First-principles data

Task: estimate the r2SCAN0 result for VAlGaInAs4 (Pm) (+0.8% strain applied along the [100] axis).
Answer: net moment 0.25 μB/atom

Task: estimate the r2SCAN meta-GGA result for Ru3MnSc2Si4 (C222).
Answer: net moment 0.27 μB/atom

Task: estimate the r2SCAN+rVV10 result for CoNaF6 (R-3).
Answer: net moment 0.25 μB/atom

Q: What does r2SCAN meta-GGA give for IrBaAsO6 (P312)?
A: The net moment is 0.22 μB/atom.

Task: estimate the r2SCAN meta-GGA result for NiZn5O6 (C2/m).
Answer: net moment 0.17 μB/atom

Task: estimate the r2SCAN meta-GGA result for NiScF6 (P-1) (constrained to the ScPtF6 lattice).
Answer: net moment 0.38 μB/atom

Task: estimate the r2SCAN meta-GGA result for MoNaCsCl6 (P312) ((0001) in-plane biaxial strain of -2.4%).
Answer: net moment 0.22 μB/atom

Task: estimate the optPBE-vdW result for Hf6Nb2VIn3 (Cmmm).
Answer: net moment 0.12 μB/atom

Task: estimate the HSEsol result for GaNiPdZr (F-43m) (constrained to the ZrPdNiSn lattice).
Answer: net moment 0.10 μB/atom

Q: What does HSE06 hybrid DFT give for Ni4CaO8 (R-3m) (+1.5% biaxial strain in (0001), no Poisson relaxation)?
A: The net moment is 0.15 μB/atom.

Task: estimate the v2-sregTM result for Pd2NiSn (Fm-3m) (on the lattice of Pd2AgSn).
Answer: net moment 0.00 μB/atom

Task: estimate the v2-sregTM result for ZrNb2ReS8 (P3m1) (remark: doubtful).
Answer: net moment 0.05 μB/atom

Q: What does PBEsol+SOC give for WNiF6 (R-3)?
A: The net moment is 0.02 μB/atom.

Q: What does mBJ give for NiMgO2 (Pmmm) (-1.5% strain applied along the [001] axis)?
A: The net moment is 0.00 μB/atom.

Measurements on unstrained MnB2 (AlB2 type, P6/mmm) find a saturation moment per atom of 0.0833 μB (bulk magnetic measurements).
Task: estimate the r2SCAN meta-GGA result for AlB2-type MnB2 (P6/mmm) (+0.75% uniaxial strain along [1-100]).
Answer: net moment 0.00 μB/atom

Task: estimate the DFT (PBEsol) result for Cu7Co (Fm-3m) (remark: not the ground state).
Answer: net moment 0.12 μB/atom

Task: estimate the AM05 result for Pt4Pd6LiNi (I4/mmm).
Answer: net moment 0.17 μB/atom

Task: estimate the r2SCAN+rVV10 result for NiCdC2O6 (R-3) (+2% biaxial strain in (0001), no Poisson relaxation).
Answer: net moment 0.20 μB/atom

Task: estimate the DFT (PBEsol) result for Bi2CeLi3 (P-3m1) (+1.5% biaxial strain in (10-10), no Poisson relaxation).
Answer: net moment 0.17 μB/atom

Task: estimate the LAK result for SbFeO3 (Pm) (remark: not the ground state).
Answer: net moment 1.00 μB/atom

Task: estimate the HSE06 hybrid DFT result for MnZnTe2 (P-4m2).
Answer: net moment 0.00 μB/atom

Q: What does HSE06 hybrid DFT give for InNi (P6/mmm) (constrained to the CuIn lattice)?
A: The net moment is 0.03 μB/atom.

Task: estimate the PBEsol+SOC result for gadolinium orthoarsenate (I41/amd).
Answer: net moment 1.16 μB/atom

Q: What does DFT (PBEsol) give for Ni5Mn (Cmmm) (+2.25% [100]/[010] shear strain)?
A: The net moment is 0.99 μB/atom.

Task: estimate the AM05 result for ordered Fe3Sn0.5Si0.5 (P4/mmm).
Answer: net moment 1.38 μB/atom

Task: estimate the DFT-LDA result for AgAuNi2 (Fm-3m) (constrained to the Ni2AuSn lattice).
Answer: net moment 0.10 μB/atom

Q: What does rVV10 give for Zr3MoS4Se2Te2 (P1) (remark: doubtful: it relaxed to a cell whose proportions differ from the given one's by over 8%)?
A: The net moment is 0.16 μB/atom.

Task: estimate the PBEsol+SOC result for CuAcTeO6 (P312).
Answer: net moment 0.22 μB/atom

Q: What does rVV10 give for FeMn2CrZr2 (C2/m) (remark: doubtful)?
A: The net moment is 0.52 μB/atom.

Q: What does r2SCAN+rVV10 give for MoTaS3Te (P3m1) (+2% biaxial strain in (0001), no Poisson relaxation) (remark: doubtful: a missing or small moment may come from starting with too little spin, or none)?
A: The net moment is 0.00 μB/atom.

Task: estimate the DFT (PBEsol) result for RuPdF6 (R-3) ((0001) in-plane biaxial strain of +1%) (remark: doubtful: two programs disagree under PBEsol).
Answer: net moment 0.00 μB/atom

Q: What does vdW-DF2 give for AgTi3Mg2 (P4/mmm)?
A: The net moment is 0.24 μB/atom.